- I transfer from adsorbed SiI2OH to the Mo/Si-terminated tetragonal MoSi2(110) surface to give SiIOH* and I*: rev-vdW-DF2 Si-I bond length in the transition state (breaking bond) 3.87 angstrom, ν_imag of the transition state (magnitude, slab frozen) 39 cm^-1, net Bader charge of the adsorbate at the transition state -0.54 e, change in forward activation energy on including zero-point energy -0.01 eV